First-principles data

Q: What does HSE06 ΔSCF on r²SCAN+rVV10 geometries give for a surface Zr atom (bonded to 7 O, and to O of the adsorbate; 1.7 Å below the adsorbate-free surface's top heavy atom) beside intact adsorbed Si(OEt)4 on hydroxylated m-ZrO₂(1̄11) at a bridging OH coverage of 4.5 nm⁻² (adsorbate coverage of 0.75 per nm²) (remark: its lab check passed, but had no case like this; a bond of the surface opens; less sure for a transition metal in a compound)?
A: The zirconium 3d5/2 core-electron binding energy shift (ΔCEBE) from the same level in the substrate is 0.32 eV.